Cu₆Ag₂PtIr (space group Pm) was studied in r²SCAN+rVV10, where its energy of formation equals 0.1 eV per atom.

Within r²SCAN, Zn₄Cu₂Mg (space group I4/mmm) is found to have a density of states within about 0.2 eV of the Fermi level of 0.295 states/eV per atom.

ZrScLa₂P₄ (space group P2/m) (lattice fixed to that of Y₂ScZrP₄) was studied in rev-vdW-DF2, where its density of states within about 0.2 eV of the Fermi level equals 0.242 states/eV per atom.

Within LDA, AgScMnCl6 (space group P312) (on the lattice of KScMnCl6) is found to have a largest spin moment on one atom of 4.300 μB.

SnGeBi₂Te₅ (space group R3m) was studied in r²SCAN+rVV10 (remark: doubtful), where its mean electron mass equals 0.45 electron masses.

HfCl₄ (space group I-42m) (lattice fixed to that of TiCl₄) was studied in PBEsol0, where its calculated band gap equals 6.9 eV.

Within GFN1-xTB (tight binding), alpha-PbO2-type TiO₂ ([001]–[100] shear strain: +1.8%) is found to have an energy relative to the unstrained cell of 0.963 meV/atom and a shear stress of 1.866 GPa.

Within r²SCAN, RuB (space group I4₁md) is found to have a density of states within about 0.2 eV of the Fermi level of 0.605 states/eV per atom, a mean Fermi velocity of 3.268 10⁵ m/s, a Drude plasma energy (mean over directions) of 4.698 eV, a Drude plasma energy (in the basal plane) of 5.122 eV, a Drude plasma energy (along c) of 3.705 eV and a resistivity times mean free path, ρλ (mean over directions) of 9.880 10⁻¹⁶ Ω m².

Mo₂TaHf (space group P4/mmm) was studied in WC, where its energy of formation equals -0.1 eV per atom.

Th₂SiGeSe₂ (space group Immm) was studied in optB86b-vdW, where its density of states within about 0.4 eV of the Fermi level equals 0.229 states/eV per atom.

Within MACE-MPA-0 (machine-learned potential), Mg4Bi2O (space group I4/mmm) is found to have a volume of 20 Å³ per atom.

AuCa₂N (space group R3m) was studied in PBEsol, where its hole mass (harmonic mean over directions) equals 2.810 m_e.

SiBiTe₃ (space group R-3) was studied in r²SCAN+D3(BJ), where its lowest optical phonon at the zone centre (negative if imaginary) equals 31.00 cm⁻¹.

Within PBEsol, Be₂PN₃ (space group Cmc2₁) (pressure: 10 GPa) (remark: without LO-TO splitting) is found to have a top optical phonon of 1052 cm⁻¹.

Ru₄Ca₂Sr₂SiGe₃ (space group I4mm) (biaxially strained by +1.6% in the (001) plane) was studied in MACE-MPA-0 (machine-learned potential) (remark: without LO-TO splitting), where its top optical phonon equals 323 cm⁻¹.

La₂Br₄ICl (space group Amm2) ([010]–[100] shear strain: +2.4%) was studied in MS1, where its calculated band gap equals 3.0 eV.

Within r²SCAN+D3(BJ), Ti₃S₂Se₄ (space group P3m1) is found to have a density of 4.622 g/cm³, a mean distance to the nearest neighbour of 2.486 Å, a lattice constant a of 3.488 Å, a lattice constant c of 17.86 Å and a mean distance from the Ti site to its 6 nearest neighbours of 2.502 Å.

AgPd₂Hf (space group I4/mmm) was studied in HISS, where its calculated band gap equals 0.0 eV.

Ga₃Mg (space group I4/mmm) was studied in r²SCAN, where its resistivity at 300 K equals 13 μΩ cm.

Al₂Zn₂Sr (space group P4/mmm) was studied in optPBE-vdW, where its volume equals 21 Å³ per atom.

Within PBEsol, Al₂Ca₃Te₆ (space group R3) (biaxially strained by -3% in the (0001) plane) (remark: without LO-TO splitting) is found to have a top optical phonon of 336 cm⁻¹.

Within vdW-DF2, Ni₂TaSi₂ (space group I4/mmm) is found to have a lowest optical phonon at the zone centre (negative if imaginary) of 105.9 cm⁻¹.

Within r²SCAN, PdAu (space group P-6m2) (lattice fixed to that of PtPd) is found to have a density of states within about 0.2 eV of the Fermi level of 0.519 states/eV per atom and a mean Fermi velocity of 6.312 10⁵ m/s.

Within MACE-MPA-0+D3(BJ) (machine-learned potential), AcScTeO6 (space group P312) (+1% uniaxial strain along [0001]) (remark: without LO-TO splitting) is found to have a top optical phonon of 678 cm⁻¹.